Simulation summary

LDA predicts that a 2D slab of Hf2ZrS6 in C2/m (2-layer) has an ionisation energy of 6.5 eV.